First-principles data

- cubic HfFeIrGa in F-43m, No. 216: DFT-PBEsol calculated band-gap energy 0.00 eV
- monoclinic YAgPb2S4 in P2/m, No. 10, in the YAgSn2S4 lattice: WC calculated band-gap energy 0.82 eV
- 4H-SiC, at p = 5 GPa: GW (G0W0@HSE06) calculated band-gap energy 3.45 eV [measured: SiC (4H, P63mc) at ambient pressure: band gap 3.26 eV (below 5 K)]
- SrYRu2Si2 in P4mm, on the lattice of LaYRu2Si2: DFT-HSE06 calculated band-gap energy 0.00 eV
- monoclinic SnSi7 in Cm, No. 8: DFT-HSE06 calculated band-gap energy 0.79 eV
- As2SSe2 in R-3m: HSE06+D3(BJ) calculated band-gap energy 0.74 eV [measured: As2SSe2 (amorphous): optical gap 1.62 eV (298 K, photon energy where absorption coefficient is about 8 cm-1, optical transmission)]
- tetragonal Na2BaSrSb2 in P-4m2, No. 115, in the Na2BaSrAs2 lattice: HISS calculated band-gap energy 1.98 eV
- tetragonal ZnGa2SnN4 in I-4, No. 82: DFT-HSE06 calculated band-gap energy 1.98 eV
- CoNiAl2 in P4/mmm: PBEsol+SOC calculated band-gap energy 0.00 eV
- rhombohedral MgZn4Se2Te3 in R3m, No. 160, ε_[1-100] = +2%, uniaxial: AM05 calculated band-gap energy 0.54 eV
- trigonal Te in P3_121, No. 152: PBEsol+D3(BJ) (remark: doubtful: it relaxed to a cell whose proportions differ from the given one's by over 8%) calculated band-gap energy 0.00 eV [measured: band gap 0.34 eV (hexagonal)]
- γ-TeO2 in P2_12_12_1, No. 19, applied [010]–[001] shear of +1.5%: DFT-PBEsol calculated band-gap energy 2.91 eV [measured: unstrained TeO2 (α, P41212): optical gap 3.75 eV]